First-principles data

According to r2SCAN + Boltzmann transport with a constant mean free path, orthorhombic Lu$_2$AlSi$_2$ (space group Immm) (r2SCAN-relaxed structure, a < b < c) (remark: this method missed its lab check; so anisotropic that a polycrystal's value can lie far from the mean) has an ordinary R$_H$ at 295 K (H ∥ a, low-field limit, negative if electron-like) of 4.64 ×10⁻¹⁰ m³/C, an ordinary R$_H$ at 295 K (H ∥ b, low-field limit, negative if electron-like) of 5.34 ×10⁻¹⁰ m³/C, a low-field ordinary Hall coefficient R$_H$ at 295 K for B ∥ c of 2.81 ×10⁻¹⁰ m³/C and a directional mean of the ordinary Hall coefficient for ω$_{cτ}$ ≪ 1 at 295 K (R$_H$ < 0 for electrons) of 4.27 ×10⁻¹⁰ m³/C.

According to HSE06 + Boltzmann transport with a constant mean free path, cubic Na (sodium) (space group Im-3m) (after r2SCAN structural relaxation) (remark: the same calculation in r2SCAN missed its lab check) has a low-field ordinary Hall constant at 295 K (positive if hole-like) of -2.35 ×10⁻¹⁰ m³/C.

At the HSE06 + Boltzmann transport with a constant mean free path level, Chevrel phase CaMo$_6$S$_8$ (after r2SCAN structural relaxation) (remark: the same calculation in r2SCAN missed its lab check) shows an ordinary R$_H$ at 295 K (H ∥ a, low-field limit, negative if electron-like) of 11.5 ×10⁻¹⁰ m³/C, a low-field ordinary Hall coefficient R$_H$ at 295 K for B ∥ c of 8.89 ×10⁻¹⁰ m³/C and a directional mean of the ordinary Hall coefficient for ω$_{cτ}$ ≪ 1 at 295 K (R$_H$ < 0 for electrons) of 10.7 ×10⁻¹⁰ m³/C.

According to r2SCAN + Boltzmann transport with a constant relaxation time, Sr3Sn5 (space group Cmcm) (r2SCAN structure, axes b < a < c) (remark: this method missed its lab check on Hall coefficients for a constant mean free path) has an ordinary R$_H$ at 295 K (H ∥ a, low-field limit, negative if electron-like) of 1.05 ×10⁻¹⁰ m³/C, an ordinary R$_H$ at 295 K (H ∥ b, low-field limit, negative if electron-like) of 2.06 ×10⁻¹⁰ m³/C, a low-field ordinary Hall coefficient R$_H$ at 295 K for B ∥ c of -2.88 ×10⁻¹⁰ m³/C and a directional mean of the ordinary Hall coefficient for ω$_{cτ}$ ≪ 1 at 295 K (R$_H$ < 0 for electrons) of 0.077 ×10⁻¹⁰ m³/C.

At the PBEsol + Boltzmann transport with a constant relaxation time level, B20 rhodium germanide (space group P2$_1$3) (after r2SCAN structural relaxation) (remark: the same calculation in r2SCAN missed its lab check on Hall coefficients for a constant mean free path; the mean Hall coefficient's sign depends on the scattering that is assumed) shows a low-field ordinary Hall constant at 295 K (positive if hole-like) of 15.2 ×10⁻¹⁰ m³/C.

According to RPBE + Boltzmann transport with electron-phonon scattering, tetragonal LiPdH (space group P4/mmm) (remark: the same calculation in r2SCAN missed its lab check on Hall coefficients for a constant mean free path; the phonons aren't converged) has an ordinary R$_H$ at 295 K (H ∥ a, low-field limit, negative if electron-like) of -6.11 ×10⁻¹⁰ m³/C, a low-field ordinary Hall coefficient R$_H$ at 295 K for B ∥ c of -0.054 ×10⁻¹⁰ m³/C, a directional mean of the ordinary Hall coefficient for ω$_{cτ}$ ≪ 1 at 295 K (R$_H$ < 0 for electrons) of -4.09 ×10⁻¹⁰ m³/C and a 295 K Hall mobility calculated from directional means (phonon scattering only) of 29 cm2/V·s.

According to r2SCAN + Boltzmann transport with a constant relaxation time, Lu2Ni12P7 (space group P-6) (r2SCAN structure) (remark: this method missed its lab check on Hall coefficients for a constant mean free path; a component's sign depends on the scattering that is assumed; so anisotropic that a polycrystal's value can lie far from the mean) has an ordinary R$_H$ at 295 K (H ∥ a, low-field limit, negative if electron-like) of 0.196 ×10⁻¹⁰ m³/C, a low-field ordinary Hall coefficient R$_H$ at 295 K for B ∥ c of 4.28 ×10⁻¹⁰ m³/C and a directional mean of the ordinary Hall coefficient for ω$_{cτ}$ ≪ 1 at 295 K (R$_H$ < 0 for electrons) of 1.56 ×10⁻¹⁰ m³/C.

At the PBEsol + Boltzmann transport with a constant mean free path level, Zr3O (space group R32) (r2SCAN structure) (remark: the same calculation in r2SCAN missed its lab check; so anisotropic that a polycrystal's value can lie far from the mean) shows an ordinary R$_H$ at 295 K (H ∥ a, low-field limit, negative if electron-like) of -2.54 ×10⁻¹⁰ m³/C, a low-field ordinary Hall coefficient R$_H$ at 295 K for B ∥ c of 7.40 ×10⁻¹⁰ m³/C and a directional mean of the ordinary Hall coefficient for ω$_{cτ}$ ≪ 1 at 295 K (R$_H$ < 0 for electrons) of 0.775 ×10⁻¹⁰ m³/C.

At the r2SCAN + Boltzmann transport with a constant relaxation time level, Bi3Se4 (space group R-3m) (r2SCAN structure) (remark: this method missed its lab check on Hall coefficients for a constant mean free path; without dispersion, so weakly bound layers or chains may lie too far apart; so anisotropic that a polycrystal's value can lie far from the mean) shows an ordinary R$_H$ at 295 K (H ∥ a, low-field limit, negative if electron-like) of -17.7 ×10⁻¹⁰ m³/C, a low-field ordinary Hall coefficient R$_H$ at 295 K for B ∥ c of 11.0 ×10⁻¹⁰ m³/C and a directional mean of the ordinary Hall coefficient for ω$_{cτ}$ ≪ 1 at 295 K (R$_H$ < 0 for electrons) of -8.15 ×10⁻¹⁰ m³/C.

At the r2SCAN + spin-orbit coupling + Boltzmann transport with a constant mean free path level, RhBe (space group Pm-3m) (r2SCAN structure) (remark: the same calculation in r2SCAN missed its lab check) shows a low-field ordinary Hall constant at 295 K (positive if hole-like) of 1.40 ×10⁻¹⁰ m³/C.

According to r2SCAN + spin-orbit coupling + Boltzmann transport with a constant relaxation time, Bi2PdO4 (space group I4cm) (r2SCAN structure) (remark: the same calculation in r2SCAN missed its lab check on Hall coefficients for a constant mean free path; it has a gap, or nearly one, in some functional, so may be no metal) has an ordinary R$_H$ at 295 K (H ∥ a, low-field limit, negative if electron-like) of 16.6 ×10⁻¹⁰ m³/C, a low-field ordinary Hall coefficient R$_H$ at 295 K for B ∥ c of -55.1 ×10⁻¹⁰ m³/C and a directional mean of the ordinary Hall coefficient for ω$_{cτ}$ ≪ 1 at 295 K (R$_H$ < 0 for electrons) of -7.29 ×10⁻¹⁰ m³/C.

According to r2SCAN + Boltzmann transport with a constant relaxation time, orthorhombic BaPdAs$_2$ (space group Cmcm) (relaxed using the r2SCAN functional, c the shortest axis and b the longest) (remark: this method missed its lab check on Hall coefficients for a constant mean free path; may not be converged; so anisotropic that a polycrystal's value can lie far from the mean) has an ordinary R$_H$ at 295 K (H ∥ a, low-field limit, negative if electron-like) of -4.93 ×10⁻¹⁰ m³/C, an ordinary R$_H$ at 295 K (H ∥ b, low-field limit, negative if electron-like) of 1.11 ×10⁻¹⁰ m³/C, a low-field ordinary Hall coefficient R$_H$ at 295 K for B ∥ c of 7.98 ×10⁻¹⁰ m³/C and a directional mean of the ordinary Hall coefficient for ω$_{cτ}$ ≪ 1 at 295 K (R$_H$ < 0 for electrons) of 1.39 ×10⁻¹⁰ m³/C.

At the RPBE + Boltzmann transport with electron-phonon scattering level, AuCu3-type YSn$_3$ (remark: the same calculation in r2SCAN missed its lab check on Hall coefficients for a constant mean free path; may not be converged; the functionals disagree on the Hall coefficient's sign; the phonons aren't converged) shows a low-field ordinary Hall constant at 295 K (positive if hole-like) of 0.065 ×10⁻¹⁰ m³/C and a Hall mobility limited by electron-phonon scattering at T = 295 K of 0.25 cm2/V·s.

According to LAK + Boltzmann transport with a constant relaxation time, hexagonal PbTaS$_2$ (space group P6$_3$/mmc) (after r2SCAN structural relaxation) (remark: the same calculation in r2SCAN missed its lab check on Hall coefficients for a constant mean free path; may not be converged; so anisotropic that a polycrystal's value can lie far from the mean) has an ordinary R$_H$ at 295 K (H ∥ a, low-field limit, negative if electron-like) of 2.36 ×10⁻¹⁰ m³/C, a low-field ordinary Hall coefficient R$_H$ at 295 K for B ∥ c of 0.672 ×10⁻¹⁰ m³/C and a directional mean of the ordinary Hall coefficient for ω$_{cτ}$ ≪ 1 at 295 K (R$_H$ < 0 for electrons) of 1.79 ×10⁻¹⁰ m³/C.

At the r2SCAN + spin-orbit coupling + Boltzmann transport with a constant relaxation time level, rocksalt zirconium monoarsenide (after r2SCAN structural relaxation) (remark: the same calculation in r2SCAN missed its lab check on Hall coefficients for a constant mean free path; the lattice has imaginary phonons at 295 K in one or more functionals) shows a low-field ordinary Hall constant at 295 K (positive if hole-like) of -2.19 ×10⁻¹⁰ m³/C.

At the PBEsol + Boltzmann transport with a constant relaxation time level, NiBi2 (space group C2/m) (r2SCAN structure, axes b < c < a) (remark: the same calculation in r2SCAN missed its lab check on Hall coefficients for a constant mean free path; the mean Hall coefficient's sign depends on the scattering that is assumed) shows a directional mean of the ordinary Hall coefficient for ω$_{cτ}$ ≪ 1 at 295 K (R$_H$ < 0 for electrons) of -0.414 ×10⁻¹⁰ m³/C.

According to r2SCAN + spin-orbit coupling + Boltzmann transport with a constant relaxation time, Ba2PdP3 (space group P21/c) (r2SCAN structure, axes a < b < c) (remark: the same calculation in r2SCAN missed its lab check on Hall coefficients for a constant mean free path; without dispersion, so weakly bound layers or chains may lie too far apart; a component's sign depends on the scattering that is assumed; so anisotropic that a polycrystal's value can lie far from the mean) has a directional mean of the ordinary Hall coefficient for ω$_{cτ}$ ≪ 1 at 295 K (R$_H$ < 0 for electrons) of 11.3 ×10⁻¹⁰ m³/C.

According to r2SCAN + spin-orbit coupling + Boltzmann transport with a constant mean free path, hexagonal KAu$_4$In$_6$ (space group P-6m2) (after r2SCAN structural relaxation) (remark: the same calculation in r2SCAN missed its lab check) has an ordinary R$_H$ at 295 K (H ∥ a, low-field limit, negative if electron-like) of 1.26 ×10⁻¹⁰ m³/C, a low-field ordinary Hall coefficient R$_H$ at 295 K for B ∥ c of 8.29 ×10⁻¹⁰ m³/C and a directional mean of the ordinary Hall coefficient for ω$_{cτ}$ ≪ 1 at 295 K (R$_H$ < 0 for electrons) of 3.60 ×10⁻¹⁰ m³/C.

At the LAK + Boltzmann transport with a constant mean free path level, monoclinic Bi$_5$Cu$_4$S$_{10}$ (space group C2/m) (relaxed using the r2SCAN functional, b the shortest axis and a the longest) (remark: the same calculation in r2SCAN missed its lab check; a component's sign depends on the scattering that is assumed; so anisotropic that a polycrystal's value can lie far from the mean) shows a directional mean of the ordinary Hall coefficient for ω$_{cτ}$ ≪ 1 at 295 K (R$_H$ < 0 for electrons) of 17.3 ×10⁻¹⁰ m³/C.

At the r2SCAN + spin-orbit coupling + Boltzmann transport with a constant relaxation time level, YAlSi (space group Cmcm) (r2SCAN structure, axes a < c < b) (remark: the same calculation in r2SCAN missed its lab check on Hall coefficients for a constant mean free path; the mean Hall coefficient's sign depends on the scattering that is assumed; so anisotropic that a polycrystal's value can lie far from the mean) shows an ordinary R$_H$ at 295 K (H ∥ a, low-field limit, negative if electron-like) of -2.57 ×10⁻¹⁰ m³/C, an ordinary R$_H$ at 295 K (H ∥ b, low-field limit, negative if electron-like) of -3.42 ×10⁻¹⁰ m³/C, a low-field ordinary Hall coefficient R$_H$ at 295 K for B ∥ c of 3.63 ×10⁻¹⁰ m³/C and a directional mean of the ordinary Hall coefficient for ω$_{cτ}$ ≪ 1 at 295 K (R$_H$ < 0 for electrons) of -0.786 ×10⁻¹⁰ m³/C.

At the r2SCAN + Boltzmann transport with a constant mean free path level, L21 CuAuZn$_2$ (after r2SCAN structural relaxation) (remark: this method missed its lab check; the lattice has imaginary phonons at 295 K in one or more functionals) shows a low-field ordinary Hall constant at 295 K (positive if hole-like) of 0.498 ×10⁻¹⁰ m³/C.

According to LAK + Boltzmann transport with a constant relaxation time, γ''-NbNi$_3$ (after r2SCAN structural relaxation) (remark: the same calculation in r2SCAN missed its lab check on Hall coefficients for a constant mean free path) has an ordinary R$_H$ at 295 K (H ∥ a, low-field limit, negative if electron-like) of 1.07 ×10⁻¹⁰ m³/C, a low-field ordinary Hall coefficient R$_H$ at 295 K for B ∥ c of 3.64 ×10⁻¹⁰ m³/C and a directional mean of the ordinary Hall coefficient for ω$_{cτ}$ ≪ 1 at 295 K (R$_H$ < 0 for electrons) of 1.93 ×10⁻¹⁰ m³/C.

At the HSE06 + Boltzmann transport with a constant relaxation time level, hexagonal La$_2$B$_3$Cl (space group P-6m2) (after r2SCAN structural relaxation) (remark: the same calculation in r2SCAN missed its lab check on Hall coefficients for a constant mean free path; the mean Hall coefficient's sign depends on the scattering that is assumed) shows an ordinary R$_H$ at 295 K (H ∥ a, low-field limit, negative if electron-like) of 12.1 ×10⁻¹⁰ m³/C, a low-field ordinary Hall coefficient R$_H$ at 295 K for B ∥ c of 43.8 ×10⁻¹⁰ m³/C and a directional mean of the ordinary Hall coefficient for ω$_{cτ}$ ≪ 1 at 295 K (R$_H$ < 0 for electrons) of 22.7 ×10⁻¹⁰ m³/C.

At the LAK + Boltzmann transport with a constant relaxation time level, tetragonal Ca$_5$Au$_3$ (space group I4/mcm) (after r2SCAN structural relaxation) (remark: the same calculation in r2SCAN missed its lab check on Hall coefficients for a constant mean free path; a component's sign depends on the scattering that is assumed) shows an ordinary R$_H$ at 295 K (H ∥ a, low-field limit, negative if electron-like) of -10.3 ×10⁻¹⁰ m³/C, a low-field ordinary Hall coefficient R$_H$ at 295 K for B ∥ c of -2.48 ×10⁻¹⁰ m³/C and a directional mean of the ordinary Hall coefficient for ω$_{cτ}$ ≪ 1 at 295 K (R$_H$ < 0 for electrons) of -7.71 ×10⁻¹⁰ m³/C.